Simulation summary

DFT (r2SCAN) run on SnO2 (P42/mnm) with W on 3.12% of the Sn sites (8.6×10²⁰ cm⁻³), periodic array of neutral dopants, at the undoped r2SCAN lattice, site symmetry mmm (remark: not checked against measurements) finished: average distance from W to its nearest neighbors = 1.980 Å, shortest W nearest-neighbor distance = 1.953 Å, largest first-shell W–neighbor separation = 1.994 Å, W displacement from the substitutional site = 0.00 Å, magnetic moment per dopant atom = 0.99 μB, average first-shell distance around the replaced atom in the undoped lattice = 2.064 Å
DFT (r2SCAN) run on W-doped In2O3 (Ia-3, 6.25% of In sites substituted, 1.9×10²¹ cm⁻³), periodic array of neutral dopants, site beside 6 O, at the undoped r2SCAN lattice, site symmetry 2 (remark: not checked against measurements; another form is close in energy, and other methods may prefer it) finished: average distance from W to its nearest neighbors = 2.063 Å, shortest W nearest-neighbor distance = 2.012 Å, largest first-shell W–neighbor separation = 2.158 Å, W displacement from the substitutional site = 0.03 Å, magnetic moment per dopant atom = 1.97 μB, average first-shell distance around the replaced atom in the undoped lattice = 2.189 Å
DFT (r2SCAN) run on monoclinic β polymorph of Ga2O3 (C2/m) with Ga-site W doping (site fraction 4.17%, dopant density 1.6×10²¹/cm³), periodic array of neutral dopants, site beside 6 O, at the undoped r2SCAN lattice, site symmetry m (remark: not checked against measurements) finished: average distance from W to its nearest neighbors = 2.086 Å, shortest W nearest-neighbor distance = 2.047 Å, largest first-shell W–neighbor separation = 2.127 Å, W displacement from the substitutional site = 0.02 Å, magnetic moment per dopant atom = 2.82 μB, average first-shell distance around the replaced atom in the undoped lattice = 1.998 Å
DFT (r2SCAN) run on tungsten-doped R3m InGaZnO4 with a dopant concentration of 1.4×10²¹ cm⁻³ (11.1% of the zinc sites), crystal with Ga and Zn in separate layers, periodic array of neutral dopants, at the undoped r2SCAN lattice, site symmetry m (remark: not checked against measurements; the cell's shape limits the site symmetry) finished: average distance from W to its nearest neighbors = 1.999 Å, shortest W nearest-neighbor distance = 1.931 Å, largest first-shell W–neighbor separation = 2.183 Å, W displacement from the substitutional site = 0.13 Å, average first-shell distance around the replaced atom in the undoped lattice = 1.987 Å